DFT results

amorphous In-Ga-O with In:Ga = 3:1, O atom (bonded to 2 In and 1 Ga; 3.62 Å from the defect) at interstitial H (charge +1; as a hydroxyl; nearest metals In at 2.7 Å, In at 2.7 Å, In at 2.8 Å, Ga at 3.1 Å and In at 3.5 Å) | LAK on r²SCAN geometries (remark: such values missed their lab check; a learned potential made the glass) | C_Q(¹⁷O): 4.35 MHz
amorphous In-Ga-Zn oxide (In:Ga:Zn = 1:1:4), O atom (bonded to 4 Zn; 3.26 Å from the defect) at an O vacancy with one H 2.9 Å away (charge -1; as H on metal; the missing O was bonded to 4 Zn; the metals nearest to the vacant site are Zn at 1.1 Å, Zn at 1.6 Å, Zn at 2.2 Å, Zn at 3.2 Å and Zn at 3.3 Å) | HSE06 on r²SCAN geometries (remark: such values missed their lab check; a learned potential made the glass; metals trap two of the electrons, and in HSE06 such forms are almost never as stable as charge +1; includes a lasting rearrangement of the glass) | C_Q(¹⁷O): -2.19 MHz
amorphous In-Zn-O with In:Zn = 1:5, O atom (neighbours Zn at 1.96 Å (which has 4 O), Zn at 2.01 Å (5 O), Zn at 2.06 Å (5 O), In at 2.11 Å (4 O); 2.49 Å from the defect) at interstitial H (charge -1; as H on metal; nearest metals Zn at 1.7 Å, In at 1.9 Å, Zn at 2.7 Å, Zn at 2.8 Å and Zn at 3.0 Å) | HSE06 on r²SCAN geometries (remark: such values missed their lab check; a learned potential made the glass; usually not the lowest form at this charge; includes a lasting rearrangement of the glass) | C_Q(¹⁷O): 3.70 MHz | quadrupolar asymmetry parameter η_Q: 0.71
amorphous In-Ga-Zn oxide (In:Ga:Zn = 2:3:1), O atom (bonded to 2 In and 1 Ga; to 2 In and 2 Ga without the defect; 2.02 Å from the defect) at an O vacancy (charge 0; the missing O was bonded to 1 In, 1 Ga and 2 Zn; nearest metals Ga at 1.3 Å, Zn at 1.8 Å, Zn at 1.9 Å, In at 2.4 Å and In at 3.3 Å) | LAK on r²SCAN geometries (remark: such values missed their lab check; a learned potential made the glass) | C_Q(¹⁷O): 3.96 MHz
a-InGaZnO (In:Ga:Zn = 2:1:2), O atom (bonded to 1 Ga and 2 Zn; to 1 In, 1 Ga and 2 Zn without the defect; 3.09 Å from the defect) at an O vacancy holding two H (charge +2; as one H on metal and a hydroxyl; the missing O was bonded to 3 In and 1 Zn; nearest metals Zn at 1.9 Å, In at 2.1 Å, In at 2.2 Å, Ga at 3.7 Å and In at 3.8 Å) | HSE06 on r²SCAN geometries (remark: such values missed their lab check; a learned potential made the glass; the sign means little, as η is near 1) | C_Q(¹⁷O): -2.42 MHz
amorphous Ga-Zn-O with Ga:Zn = 1:1, O atom (bonded to 1 Ga and 2 Zn; 2.87 Å from the defect) at an O vacancy holding one H (charge -1; as H on metal; the missing O was bonded to 1 Ga and 3 Zn; nearest metals Ga at 1.8 Å, Zn at 2.6 Å, Zn at 2.6 Å, Zn at 2.7 Å and Ga at 2.8 Å) | DFT (r2SCAN) (remark: such values missed their lab check; a learned potential made the glass; metals trap two of the electrons; includes a lasting rearrangement of the glass) | C_Q(¹⁷O): 5.31 MHz | quadrupolar asymmetry parameter η_Q: 0.69
a-InGaZnO (In:Ga:Zn = 1:3:6), O atom (bonded to 1 Ga and 2 Zn; 3.93 Å from the defect) at interstitial H (charge -1; as a hydroxyl; nearest metals Zn at 2.4 Å, Ga at 2.4 Å, Ga at 2.6 Å, Ga at 2.8 Å and Zn at 3.1 Å) | LAK on r²SCAN geometries (remark: such values missed their lab check; a learned potential made the glass; metals trap two of the electrons, and in HSE06 such forms are almost never as stable as charge +1) | C_Q(¹⁷O): 4.63 MHz
amorphous In-Ga-O with In:Ga = 1:1, O atom (bonded to 2 In and 1 Ga; 2.70 Å from the defect) at an O vacancy holding one H (charge +1; as H on metal; the missing O was bonded to 1 In and 2 Ga; nearest metals Ga at 1.9 Å, In at 2.3 Å, Ga at 2.8 Å, In at 3.5 Å and In at 3.6 Å) | HSE06 on r²SCAN geometries (remark: such values missed their lab check; a learned potential made the glass) | C_Q(¹⁷O): 6.07 MHz
amorphous In-Zn-O with In:Zn = 2:1, O atom (bonded to 3 In and 1 Zn; 3.38 Å from the defect) at interstitial H (charge +1; as a hydroxyl; nearest metals Zn at 2.5 Å, In at 2.6 Å, In at 2.7 Å, In at 3.1 Å and Zn at 3.1 Å) | LAK on r²SCAN geometries (remark: such values missed their lab check; a learned potential made the glass; includes a lasting rearrangement of the glass) | C_Q(¹⁷O): 2.56 MHz
amorphous Ga-Zn oxide (Ga:Zn = 1:5), O atom (neighbours Ga at 1.88 Å (which has 4 O), Zn at 1.97 Å (4 O), Zn at 2.01 Å (3 O), Zn at 2.03 Å (4 O); 3.19 Å from the defect) at an O vacancy (charge +2; the missing O was bonded to 2 Ga and 1 Zn; nearest metals Zn at 2.3 Å, Ga at 2.9 Å, Ga at 2.9 Å, Zn at 3.0 Å and Zn at 3.2 Å) | DFT (r2SCAN) (remark: such values missed their lab check; a learned potential made the glass; includes a lasting rearrangement of the glass) | C_Q(¹⁷O): 1.49 MHz | quadrupolar asymmetry parameter η_Q: 0.44
a-InGaZnO (In:Ga:Zn = 10:1:1), O atom (bonded to 4 In; 2.68 Å from the defect) at interstitial H (charge -1; as H on metal; nearest metals In at 1.7 Å, In at 2.0 Å, In at 3.1 Å, In at 3.5 Å and Ga at 3.7 Å) | DFT (r2SCAN) (remark: such values missed their lab check; a learned potential made the glass; usually not the lowest form at this charge) | C_Q(¹⁷O): 1.96 MHz | quadrupolar asymmetry parameter η_Q: 0.18
amorphous In-Zn-O with In:Zn = 5:1, O atom (bonded to 2 In and 2 Zn; 3.73 Å from the defect) at interstitial H (charge +1; as a hydroxyl; nearest metals Zn at 2.3 Å, Zn at 2.3 Å, In at 2.5 Å, In at 2.6 Å and In at 2.7 Å) | DFT (r2SCAN) (remark: such values missed their lab check; a learned potential made the glass) | C_Q(¹⁷O): -1.51 MHz | quadrupolar asymmetry parameter η_Q: 0.10